First-principles data

trigonal barium lanthanum sulfide (Ba2LaS3) in P-3m1 was studied in PET-OMat-S (machine-learned potential), where its lowest zone-center optical phonon frequency (negative if imaginary) equals 71.19 cm^-1.
ScFeO3 in R-3c was studied in vdW-DF-cx (remark: doubtful), where its mean atomic volume equals 9.4 Å^3/atom.
Within MS1, orthorhombic Mg3STe2 in Imm2 is found to have a mean atomic volume of 29.9 Å^3/atom.
hexagonal hafnium sulfide (HfS) in P63/mmc was studied in DFT (r2SCAN), where its ρ equals 10.31 g/cc, its mean nearest-neighbor separation equals 2.610 Å, its lattice parameter a equals 3.332 Å, its cell parameter along the c axis equals 7.052 Å and its average distance from the Hf site to its 6 nearest neighbors equals 2.610 Å.
Within M06-2X, tetragonal indium phosphide (InP) in P42/mnm is found to have a computed band gap of 3.85 eV. As measured, InP (F-43m) has a band gap of 1.29 eV (298 K).
triclinic AgCuCdSnSe2S2 in P1 was studied in DFT (r2SCAN) (remark: doubtful: the gap is so narrow that the bands may be inverted), where its electron effective mass equals 0.06 m₀.
RbCN in Pmmn was studied in DFT-LDA, where its compression modulus equals 20 GPa.
K2S in Fm-3m (+1% uniaxial strain along [111]) was studied in DFT (PBEsol), where its strain energy equals 0.215 meV/atom and its uniaxial stress σ (positive in tension) equals 0.231 GPa.